| Crystal | Space group | Case | Functional | Remark | Result |
|---|---|---|---|---|---|
| monoclinic Zn6S5Se | Pm | neutral v_S center (site 5 of 5), 24-atom supercell, referenced to the pure elements | HSE06 | doubtful: it includes the strain energy of another functional's geometry | formation energy 3.84 eV |
| Nb12InAl3 | Pmmm | neutral Al vacancy (site 2 of 2), 32-atom cell, from the pure elements | PBEsol | - | formation energy 4.02 eV |
| Sr3Rh2Zn | R-3c | Ba substituting for Sr, 1 in 12 | r²SCAN | - | density of states within about 0.4 eV of the Fermi level 0.427 states/eV per atom |
| HfAu2In | Fm-3m | Mg substituting for In, 1 in 8 | PBEsol | - | density of states within about 0.4 eV of the Fermi level 0.288 states/eV per atom |